Compound	Space group	Case	Functional	Remark	Result
ordered Ta₀.₅Nb₁.₅Se	#99	-	rVV10	-	density of states within about 0.4 eV of the Fermi level 0.624 states/eV per atom
MnCo	Pmmn	on the lattice of MnIr	optB88-vdW	-	density of states within about 0.4 eV of the Fermi level 1.478 states/eV per atom; spin polarisation near the Fermi level -20.24 %; largest spin moment on one atom 2.883 μB
TaV2Pd9	P-3m1	-	AM05	-	density of states within about 0.4 eV of the Fermi level 0.794 states/eV per atom; spin polarisation near the Fermi level 82.47 %; largest spin moment on one atom 1.726 μB
GaZnAu₂La	#22	-	hybrid DFT (HSE06)	-	density of states within about 0.4 eV of the Fermi level 0.517 states/eV per atom
Ga2Al3Se8	C2/m	-	DFT (r2SCAN)	-	density of states within about 0.4 eV of the Fermi level 0.272 states/eV per atom
Bi₃AuCu₂Mg₆	#71	-	DFT (r2SCAN)	doubtful	density of states within about 0.4 eV of the Fermi level 0.341 states/eV per atom
TlPt₃	#221	-	HISS	-	density of states within about 0.4 eV of the Fermi level 0.551 states/eV per atom; shear modulus (Hill average) 52.64 GPa; Young's modulus (Hill average) 146.0 GPa; highest zone-centre vibration of the computed cell 172.9 cm⁻¹; Poisson's ratio (Hill average) 0.387; longitudinal speed of sound in a polycrystal 3.783 km/s
L10 PdPt	-	-	DFT (r2SCAN)	-	density of states within about 0.4 eV of the Fermi level 1.172 states/eV per atom; highest zone-centre vibration of the computed cell 205.6 cm⁻¹
Al₂Co₃W	#123	-	DFT (LDA)	-	density of states within about 0.4 eV of the Fermi level 0.547 states/eV per atom
Ag₂YSi₂	#69	-	DFT-PBEsol	-	density of states within about 0.4 eV of the Fermi level 0.227 states/eV per atom
FePtNi₂	#123	-	DFT-PBEsol	-	density of states within about 0.4 eV of the Fermi level 0.933 states/eV per atom; spin polarisation near the Fermi level -52.22 %; highest zone-centre vibration of the computed cell 277.2 cm⁻¹; largest spin moment on one atom 3.026 μB; energy of mixing from Ni3Fe and Pt3Fe in the Pm-3m structure -40.15 meV/atom
GaZrSc₂C	#123	-	HSE03	-	density of states within about 0.4 eV of the Fermi level 0.338 states/eV per atom
ZnWNb₂	#123	-	optB88-vdW	-	density of states within about 0.4 eV of the Fermi level 0.572 states/eV per atom
CaMgAu2Al	F222	-	AM05	-	density of states within about 0.4 eV of the Fermi level 0.465 states/eV per atom
TiMo3Si2C6	P3m1	+1.5% uniaxial strain along [0001], other dimensions held	DFT-PBEsol	-	density of states within about 0.4 eV of the Fermi level 0.432 states/eV per atom; energy relative to the unstrained cell 3.431 meV/atom; uniaxial stress, positive in tension 5.933 GPa
ScTiP	P4/nmm	-	hybrid DFT (HSE06)	-	density of states within about 0.4 eV of the Fermi level 0.569 states/eV per atom
BaCuO₂ (barium cuprate)	#65	-	MS-B86bl	-	density of states within about 0.4 eV of the Fermi level 0.195 states/eV per atom
ordered TaVSi₂Sb₀.₅P₁.₅	#107	-	DFT (r2SCAN)	-	density of states within about 0.4 eV of the Fermi level 0.242 states/eV per atom; highest zone-centre vibration of the computed cell 512.2 cm⁻¹; energy of mixing from TaVSi2Sb2 and TaVSi2P2 in the P4mm structure 81.32 meV/atom
ordered FeSi₀.₅Ge₀.₅	#123	-	DFT (r2SCAN)	-	density of states within about 0.4 eV of the Fermi level 0.378 states/eV per atom; highest zone-centre vibration of the computed cell 357.0 cm⁻¹; energy of mixing from FeSi and FeGe in the Pm-3m structure 44.67 meV/atom
AlZnSc₂	#65	-	DFT-PBEsol	-	density of states within about 0.4 eV of the Fermi level 0.635 states/eV per atom
Ti4CuHg3	I4/mmm	-	DFT-PBEsol	-	density of states within about 0.4 eV of the Fermi level 1.159 states/eV per atom; spin polarisation near the Fermi level -5.19 %; highest zone-centre vibration of the computed cell 256.1 cm⁻¹; largest spin moment on one atom 0.344 μB; energy of mixing from TiHg and TiCu in the P4/mmm structure 35.96 meV/atom
Sn₆AuNi₅	#148	-0.75% biaxial strain in the (0001) plane	DFT-PBEsol	-	density of states within about 0.4 eV of the Fermi level 0.476 states/eV per atom; energy relative to the unstrained cell 1.150 meV/atom; mean in-plane stress, positive in tension -1.401 GPa
NbCo2Ga	I4/mmm	-	DFT-PBEsol	-	density of states within about 0.4 eV of the Fermi level 0.502 states/eV per atom; spin polarisation near the Fermi level 12.45 %; highest zone-centre vibration of the computed cell 252.7 cm⁻¹; largest spin moment on one atom 1.012 μB
Ni₃Ta₈C	#89	-	OFR2	-	density of states within about 0.4 eV of the Fermi level 0.774 states/eV per atom